Computed values

SrYB4 (P6/mmm) by DFT (r2SCAN) => net magnetic moment μ 0.0 μ_B/atom
RbCd3V3O11 (P21/c) by DFT (r2SCAN) => net magnetic moment μ 0.0 μ_B/atom
orthorhombic SrRhIr (#74) by DFT (r2SCAN) => net magnetic moment μ 0.0 μ_B/atom
cubic CuH (#225) by DFT (r2SCAN) => net magnetic moment μ 0.0 μ_B/atom
monoclinic KNa2NbSbO2(PO4)3 (#9) by DFT (r2SCAN) => net magnetic moment μ 0.0 μ_B/atom
tetragonal Zr3Ga (#82) by DFT (PBE) => net magnetic moment μ 0.0 μ_B/atom
tetragonal PdCu4Zn2 (#139) by DFT (r2SCAN) => net magnetic moment μ 0.0 μ_B/atom
rhombohedral CsLa3Te4 (#166) by DFT (r2SCAN) => net magnetic moment μ 0.0 μ_B/atom
hexagonal Na3AsS4 (#186) by DFT (r2SCAN) => net magnetic moment μ 0.0 μ_B/atom
PrPd2Hg4Tl3 (Amm2) by DFT (PBEsol) (remark: 4f moments left out) => net magnetic moment μ 0.0 μ_B/atom
tetragonal PbSn11N16 (#115) by hybrid DFT (HSE06) => net magnetic moment μ 0.0 μ_B/atom
hexagonal Cs2TiGe3O9 (#188) by r2SCAN+rVV10 => net magnetic moment μ 0.0 μ_B/atom
BaPb4(PO4)3(OH) (P63) by DFT (r2SCAN) => net magnetic moment μ 0.0 μ_B/atom
Ta2O3Cl4 (C2/m) by r2SCAN+D4 => net magnetic moment μ 0.0 μ_B/atom
rhombohedral Ca2MgWO6 (#146) by DFT (LDA) => net magnetic moment μ 0.0 μ_B/atom
monoclinic Rb2K(TeO3)F (#8) by DFT (LDA) => net magnetic moment μ 0.0 μ_B/atom